With PBE0-D3(BJ)//ωB97X-D3(BJ), we obtain for loss of neutral NC4H8 on electron ionization of gas-phase Si(NC4H8) to leave Si⁺ and 2 free electrons (ligand: pyrrolidino) (remark: not checked against measurements) a thermochemical onset at 0 K of 11.99 eV.
Calculations on 2H-phase WS2 (P63/mmc) with 4.17% V-for-W substitution (dopant concentration 7.7×10²⁰ cm⁻³) (bulk layered compound, periodic impurities in the neutral charge state, lattice vectors from r2SCAN+rVV10 before doping, SOC off) with LAK on r2SCAN+rVV10 geometries (remark: the same calculation in HSE06 missed its lab check) yield a rigid-band m*_opt of the dopant-free host at matched hole concentration of 0.776 m0 and a bare plasma energy for the same number of holes in the rigid bands of the undoped host of 1.17 eV.
With RPBE, we obtain for LuNi2Ge2 (space group I4/mmm) (remark: not checked against measurements) a (ρ₀λ)_a, constant mean free path of 12.7 ×10⁻¹⁶ Ω m², a c-axis ρ₀λ figure of merit in the constant-mean-free-path approximation of 8.80 ×10⁻¹⁶ Ω m² and a direction-averaged ρ₀λ product (constant mean free path approximation) of 11.1 ×10⁻¹⁶ Ω m².
Calculations on the reaction C11H19O2* + H2O → Hthd + OH* at a full inhibitor layer of 2,2,6,6-tetramethyl-3,5-heptanedione (enol) (bound by Hthd → C11H19O2* + ½ H2; 1.3 per nm²) on bare tungsten(110) (1.48 nm² surface unit cell) with optB88-vdW//r2SCAN+rVV10 (remark: r2SCAN+rVV10 missed its lab check on layers' densities and losses) yield an energy of the adsorbed products relative to the separated reactants of -0.10 eV, an E(separated products) − E(separated reactants) of 2.39 eV, a reaction energy between isolated reactants and isolated products, surface annealed of 2.12 eV and a by-product desorption energy of 2.48 eV.
Calculations on H2PO4⁻-assisted hydrolysis of the Si–N bond in SiF3-N(SiH3)2 (a silicon nitride cluster model) in aqueous solution (3 additional explicit H₂O, etchant at 1 mol L⁻¹, alternative pathway (associative) rather than the lowest found) with r2SCAN-D4/SMD//B3LYP-D4 (remark: this method missed its lab check; ωB97M-V's Si-N barriers are far below those from measured etch rates) yield a Δ‡G at 25 °C (greatest increase from the reactants or any preceding local minimum) of 54.3 kJ/mol.
With r2SCAN+rVV10, we obtain for the reaction APTES → C9H22NO3Si* + H* (by N-H scission; APTES = (3-aminopropyl)triethoxysilane) on non-crystalline Al2O3 with 7.2 surface OH groups per square nanometer (1.11 nm² surface unit cell) (remark: crowded by its periodic images; one patch of a glass that a learned potential made; the slab has a lower form) a d_TS(H–O) of the bond formed in the reaction of 1.02 Å, a d_TS(N–Al) of the bond formed in the reaction of 1.85 Å, a N–H separation at the saddle point for the bond that breaks of 1.80 Å and a lower bound on the saddle-point imaginary frequency of 227 cm-1.
Calculations on the dipolar dissociation (DD) channel e⁻ + RuH2(CO)4 → H⁻ + [RuH(CO)4]⁺ + e⁻ (gas phase) with ωB97M-V//ωB97X-D3(BJ) (remark: not checked against measurements) yield a thermochemical onset at 0 K of 9.13 eV.
Calculations on Si on C's site next to interstitial H in 4H-SiC (space group P63mc) (4H polytype, charge +1, on the C site with 4 Si at 1.89 Å, atom: Si with 1 H at 1.48 Å and 4 Si at 2.16 to 2.25 Å, part of the defect) with HSE06 ΔSCF on r2SCAN geometries (remark: such values missed their lab check; the frozen core may make Si's shifts 10 to 20% too large) yield a Si 2p BE shift referenced to the mean over Si sites in the pristine host of -1.33 eV.
Calculations on aqueous Si-N bond rupture in the Si(NHSiH3)(OSiH3)(OH)-NHSiH3 cluster model of Si oxynitride with H3PO4 as the etching species (3 added explicit waters, c(etchant) = 1 mol/L, along the associative path) with r2SCAN-D4/SMD//B3LYP-D4 (remark: this method missed its lab check; ωB97M-V's Si-N barriers are far below those from measured etch rates) yield a Δ‡G at 25 °C (greatest increase from the reactants or any preceding local minimum) of 43.6 kJ/mol and a log10 of the reaction rate per bond in 1/s from the Eyring equation at 25 °C with 1 M etchant of 5.2.
Calculations on Al on Zr's site in HfZrO4 (space group Pc) (an ordered alloy, in its lowest form at each charge) with DD-r2SCAN (remark: not checked against measurements) yield a ΔV_rel (q = -1, E_F = E_V) of -2.6 Å3, a charge-state -1 relaxation volume, Fermi level pinned to the conduction band edge of -4.8 Å3, a biaxial strain coefficient of the formation energy ((001) plane, tensile strain positive) in charge state -1, Fermi energy at the valence-band maximum of 55 meV/% and a strain derivative of the defect formation energy under uniaxial tension along [100], charge state -1, Fermi level at the VBM of 4 meV/%.
With r2SCAN, we obtain for Ge:ZrO2, tetragonal P42/nmc, 12.5% cation-site substitution, dopants ordered into adjacent cation planes in turn perpendicular to the polar-phase c axis (Zr28Ge4O64 supercell, zero stress) (remark: not checked against measurements) a calculated electronic band gap (counting any defect levels) of 4.62 eV.
With DD-r2SCAN, we obtain for P_N in GaN (spin-polarized, total moment 1 μB at charge state +1 and 0 μB at charge state 0) (remark: such values missed their lab check) a vertical luminescence energy for conduction-band electron capture, initial defect charge +1 of 2.89 eV and an E_opt (vertical), hole photoionization to the valence band from charge +1 of 0.80 eV.
Calculations on a Ga atom (bonded to 4 O; to 5 O without the defect; 3.81 Å from the defect) at interstitial H (charge +1; as a hydroxyl; nearest metals Ga at 2.3 Å, Zn at 2.6 Å, In at 2.8 Å, In at 2.9 Å and In at 3.0 Å) in amorphous form of InGaZnO4 with HSE06 on r2SCAN geometries (remark: such values missed their lab check; a learned potential made the glass; includes a lasting rearrangement of the glass) yield a ⁷¹Ga NMR quadrupolar coupling parameter C_Q of 26.8 MHz.
Calculations on the gas-phase dissociation GeCp(OH) → GeCp + OH with B2GP-PLYP-D3(BJ)//ωB97X-D3(BJ) (remark: not checked against measurements) yield a D_0 of 4.33 eV.
With RPBE, we obtain for Re substituting for Mo at the Σ3 (111)[1-10] symmetric tilt grain boundary in bcc Mo (one Re atom per 0.17 nm² of boundary, pulled along its normal at 0 K with the lateral lattice held, 30-site bicrystal 4.5 Å across at its narrowest with boundaries 14 Å apart, strain counted from the clean bicrystal's length, tension positive) a normal stress at 18% strain of 33.2 GPa.
With rev-vdW-DF2 on r2SCAN+rVV10 geometries, we obtain for single Ru atom on free-standing graphene with a C monovacancy (remark: the same calculation in r2SCAN+rVV10 missed its lab check) a binding energy at the most stable site, relative to the free atom (positive = bound) of 9.02 eV, a saddle-point energy for passing through, measured from the free-atom limit of -5.01 eV, an energy at the global minimum site vs. adatom on the pristine sheet of -7.20 eV and an E_TS for penetration vs. adatom on the pristine sheet of -3.18 eV.
Calculations on a Zn atom (bonded to 5 O at 1.96 to 2.12 Å) in a-GaZnO (Ga:Zn = 5:1) (non-defective cell, melt-quench realization 1) with HSE06 on r2SCAN geometries (remark: such values missed their lab check; a learned potential made the glass) yield a QCC C_Q for Zn-67 of 27.7 MHz.
Calculations on substitutional N at the O site in a-InGaZnO with In:Ga:Zn = 10:1:1 with r2SCAN (remark: a learned potential made the glass; not checked against measurements, and a related check on crystals missed; a single hole may be bound too weakly) yield a standard deviation over sites of the effective correlation energy U of 0.51 eV.
Calculations on an inhibitor layer of aniline (bound by aniline → C6H6N* + H*, opening a bond of the surface) on dehydrated amorphous SiO2 with 1.4 free OH groups per nm² and strained, exposed Si atoms (1.45 nm² surface unit cell) with ωB97M-V//r2SCAN+rVV10 (remark: r2SCAN+rVV10 missed its lab check on layers' densities and losses; one more molecule would fit; one patch of a glass that a learned potential made; sensitive to the site; the slab has a lower form) yield an incremental reaction energy per molecule from 0.7 to 1.4 molecules per nm² of -1.76 eV and an incremental reaction energy per molecule from 1.4 to 2.1 molecules per nm² of -1.09 eV.
With PBE0-D3(BJ)//ωB97X-D3(BJ), we obtain for the gas-phase dissociation SnCl2(NMe2) → SnCl(NMe2) + Cl (remark: not checked against measurements) a D_0 of 2.30 eV.
Calculations on the reaction Ir(EtCp)(cod)* → Ir(cod)* + (EtCp)* on Ir(111) precovered with 3.7 NH per nm² (1.61 nm² cell, cod: 1,5-cyclooctadiene) with rev-vdW-DF2 (remark: this method missed its lab check on clean surfaces' barriers; the search may have missed a lower arrangement of the layer; the saddle is mainly another motion than the bond's breaking; it binds differently on the clean surface; the clean surface's value is doubtful) yield a change in apparent activation energy relative to the clean surface, both measured from the gas phase of 0.70 eV.
With RPBE, we obtain for a regular Zn-O bond near the interface of amorphous HfO2 on amorphous InGaZnO4 (0.4 Å into the amorphous HfO2 from interface 1, total charge 0, reaction: among the atoms of Zn-O + HF, a step that breaks Ga-O, Ga-O, Zn-O, Zn-O, O-H, Hf-O and Hf-O and forms Zn-O, O-H and Hf-O) (remark: one path at one site in one model; a more direct path may be much lower; more than one step, with one saddle converged; not checked against measurements) an E_a (forward) of 1.64 eV and a reverse energy barrier of 1.61 eV.
Calculations on thermal ALD of CuAl2 on Al-terminated θ-CuAl2(001) from [CuI]3, then AlH(CH3)2 (doses: 10 Pa for 2 s then 100 Pa for 10 s, with 5 s purges) with a mean-field microkinetic model on RPBE//rev-vdW-DF2 (worse than guessing on published processes) (remark: this model missed its lab check; growth from the precursor alone may be false; saturation is unsure, as dense layers rebuild the surface; unlimited, CVD-like growth from an endless supply of gas, off the film's composition, with solid C favoured; the amount may depend on the film's assumed reach; the co-reactant alone keeps depositing its own metal) yield a net Al GPC at 400 °C of 1800 atoms/nm² and a net Cu GPC at 400 °C of 25 atoms/nm².
Calculations on an O atom (bonded to 2 Ga and 1 Zn; 3.59 Å from the defect) at interstitial H (charge -1; as a hydroxyl; nearest metals Zn at 2.4 Å, Zn at 2.5 Å, Ga at 2.5 Å, Zn at 2.8 Å and In at 3.1 Å) in amorphous oxide with a metal composition of In:Ga:Zn = 1:3:2 with r2SCAN (remark: not checked against measurements; a learned potential made the glass; metals trap two of the electrons, and in HSE06 such forms are almost never as stable as charge +1; includes a lasting rearrangement of the glass; without the cell's charged background, about 0.2 eV higher per unit of positive charge; with the core hole its sign may differ) yield an initial-state O 1s core-level shift (CLS) from the mean O binding energy in the defect-free film of -0.32 eV and an O 1s BE shift (initial state only, same atom, defective minus pristine) of -0.54 eV.
With r2SCAN+rVV10, we obtain for lone copper adatom on suspended monolayer 1H-MoSe2 with a molybdenum monovacancy (at the highest point of the minimum-energy path through the sheet) a perpendicular distance from the mid-plane of the sheet of 0.00 Å, a net Bader charge of Cu of 0.51 e, a nearest-neighbour Cu–Se distance of 2.44 Å, a nearest-neighbour Cu–Mo distance of 2.97 Å and a sheet distortion energy (E_dist) of 0.15 eV.
With rev-vdW-DF2, we obtain for Ge substituting for one Rh atom at a depth of 1.2 Å in Rh(110) (remark: this method missed its lab check on pure metals) a formation energy of substitutional Ge on the Rh site (referenced to the elemental solids) of -1.17 eV and a segregation energy relative to the equivalent site 5.2 Å below the surface (negative if this site is favored) of -0.44 eV.
With HSE06-D3(BJ)//r2SCAN+rVV10, we obtain for H2O adsorbed on a full inhibitor layer of aniline (bound by aniline + OH* → C6H6N* + H2O; 4.2 per nm²) on amorphous HfO2 with 6.7 OH per nm² (1.19 nm² cell) (remark: r2SCAN+rVV10 missed its lab check on layers' densities and losses; one patch of a glass that a learned potential made) a molecular adsorption energy (negative if bound) of -0.92 eV.
Calculations on a regular near-interface Si-Si bond in a nitrided-SiO2/Si(001) stack (1.2 Å into the Si from interface 1, total charge 0, reaction: Si-Si + HF → Si-F + H-Si) with HISS + transition-state theory with a kT/h prefactor (remark: one path at one site in one model; not checked against measurements) yield a log10 of the zero-point-energy-corrected forward reaction frequency in Hz (s⁻¹) at 125 °C of -7.8, a log10 of the zero-point-energy-corrected forward reaction frequency in Hz (s⁻¹) at 400 °C of 0.9, a log10 of the ZPE-corrected reverse rate constant in s⁻¹ at 125 °C of -11.3 and a log10 of the ZPE-corrected reverse rate constant in s⁻¹ at 400 °C of -1.2.
Calculations on gaseous BBr3(OMe2)⁺ (doublet, cation of: tribromo(dimethyl ether)boron) with ωB97X-D3(BJ) yield a shortest center-to-ligand B-Br distance of 1.915 Å, a largest B–Br separation between centre and ligand of 2.023 Å, a r(B-O) of 1.513 Å, a θ_min(Br–B–Br) of 86 degrees, a largest Br–B–Br bond angle of 117 degrees and a minimum Br-B-O angle of 109 degrees.
Calculations on the reaction Si-O + H2O → Si-OH + H-O of one molecule with one Si-O bond in amorphous Al2SiO5 network (single site chosen for a low-energy product: bond length 1.61 Å, Si under attack bound to 4 O, departing O bound to 1 Si and 1 Al with a bond angle of 113°) with rev-vdW-DF2 on r2SCAN+rVV10 geometries (remark: barely checked against measurements; a learned potential made the glass; other bonds change too; probably about 0.2 eV too low, to judge by coupled cluster on molecules; the search is unsure in glasses with a metal; the highest of 2 saddles; includes the molecule's move from another atom, where it may react more easily; a higher saddle may lie on the way) yield an activation energy E_a from the lowest-energy pre-reaction state at the bond of 1.89 eV.
With PBEsol (partly with r2SCAN force constants) + T-matrix and Boltzmann transport, we obtain for S_Si in Si (net charge +1, 1 unpaired e⁻, 1E20 defects/cc, free-carrier scattering omitted) (remark: the same calculation in r2SCAN missed its lab check on dopants that give free carriers; leaves out scattering by the defect's spin or reorientation; from a small supercell, whose images affect the defect strongly) an average phonon-defect scattering rate at 1 THz due to the mass difference only of 0.00066 ns⁻¹, an average phonon-defect scattering rate at 1.5 THz due to the mass difference only of 0.0037 ns⁻¹, an average phonon-defect scattering rate at 2 THz due to the mass difference only of 0.014 ns⁻¹, an average phonon-defect scattering rate at 3 THz due to the mass difference only of 0.19 ns⁻¹, an average phonon-defect scattering rate at 4 THz due to the mass difference only of 1.0 ns⁻¹ and an average phonon-defect scattering rate at 6 THz due to the mass difference only of 1.0 ns⁻¹.
With r2SCAN, we obtain for an extra O atom at an interstitial site in an m-HfO2(010) stack between TiN(001) electrodes that already holds 3.7 more O per nm² (inside the monoclinic HfO2 film, 10.4 Å off the outer plane of electrode atoms at interface no. 1, 9.4×10¹³ defects per square centimeter) (remark: one site in one model; the defect moves or rebonds away from this site; a lone defect's would differ; only one void was searched; not checked against measurements) a formation energy with E_F at the electrode Fermi level, relative to O2 molecules of -0.84 eV.